monoclinic LiB$_2$H$_7$ (Cc) was studied in GGA-PBE, where its net magnetic moment equals 0.00 μB/atom.
cubic rhenium trioxide (100) (Pm-3m) was studied in GGA-PBE, where its surface energy equals 0.80 J/m2.